1. GaIrO4 [I41md, No. 109]: r2SCAN computed energy gap 0.0 eV
2. LuNi2O4 [Fd-3m, No. 227]: r2SCAN computed energy gap 0.0 eV
3. Ca2I3Br [P-3m1, No. 164]: r2SCAN+rVV10 computed energy gap 4.1 eV
4. gamma-Ca2SiO4 [Pnma]: r2SCAN computed energy gap 4.8 eV